a Si dangling bond (backed by one Ge, one O and one Si) near the interface of HfO2/SiO2 on Si0.75Ge0.25(001) strained to Si, 0.6 Å into the Si0.75Ge0.25 from interface 1, the upper (001) face of Si0.75Ge0.25 against SiO2, total charge 0, reaction: Si-F + H2O → Si-OH + HF / r2SCAN (remark: one path at one site in one model; not checked against measurements) / ΔEIS relative to a lone neutral passivated DB and H2O gas -1.64 eV / E_final − [E(isolated neutral passivated site) + E(H2O, gas)] 0.23 eV
Si dangling bond with mixed back-bonding (two C, one N) near nitrided-SiO2-covered 4H-SiC(11-20), 0.6 Å into the 4H-SiC from interface 1, total charge 0, reaction: Si-H + H2O → Si-OH + H2 / r2SCAN (remark: one path at one site in one model; not checked against measurements) / ΔEIS relative to a lone neutral passivated DB and H2O gas 0.33 eV / transition-state energy ETS referenced to the isolated neutral passivated dangling bond and H2O(g) 1.40 eV / E_final − [E(isolated neutral passivated site) + E(H2O, gas)] -0.10 eV